First-principles data

DD-r²SCAN gives Fe_Sn in cassiterite (stannic oxide) (lowest-energy structure taken separately for each charge) (remark: the supercell may bias an open shell's anisotropy; not checked against measurements) a lowest principal value of the force dipole tensor at defect charge q = -1, Fermi level at the top of the valence band (positive when it dilates the crystal) of -4.9 eV, an intermediate principal component of the defect elastic dipole in charge state -1, Fermi energy at the valence-band maximum, positive for a defect that expands the host of -3.3 eV and an elastic dipole tensor, max. principal value (q = -1, E_F at VBM, > 0 for expansion) of -1.1 eV.